| formula | space group | functional | mean distance from Ni to its 14 nearest neighbours [Å] |
|---|---|---|---|
| Nb6Mo2CoNi3Cu4 | Fmm2 | r2SCAN meta-GGA | 2.804 |